Computed values

We ran PET-OMAD-S (machine-learned potential) on MoSi6W2 (001) in C222 (t_film = 13.2 Å) and found that its surface energy is 1.89 J/m².

When bismuth antimonide (11-20) in R3m (t_film = 11.2 Å) is calculated with DFT (PBE), the ionization energy is 4.41 eV.

We ran DFT-LDA on SnCN2H5IBr2 in Pm and found that its density is 3.514 g/cm³, its mean distance to the nearest neighbour is 1.588 Å, its lattice constant a is 5.807 Å, its lattice constant b is 5.934 Å, its lattice constant c is 6.194 Å and its β of the conventional cell is 94.06 °.

When BaPbTiSnO6 in Imm2 is calculated with DFT (PBE), the mean electronic relative permittivity is 5.128 and the long-wavelength refractive index (mean over directions) is 2.265.

We ran r2SCAN meta-GGA on CsLuS2 (11-20) in R-3m (t_film = 5.9 Å) and found that its mean distance to the nearest neighbour is 2.830 Å, its distance between the film's outermost nuclei is 5.102 Å and its shortest distance between two atoms is 2.535 Å.

We ran DFT (PBE) on the (100) surface of AgCuPdSn in Pmn21 (6.8 Å film) and found that its calculated band gap is 0.00 eV.

When potassium oxide (0001) in P-3 (t_film = 13.6 Å) is calculated with DFT (PBE), the electron affinity is 1.45 eV.

We ran HSE06@PBE on HgMgS3Zn (11-20) in P3m1 (t_film = 4.0 Å) and found that its ionization energy is 7.08 eV.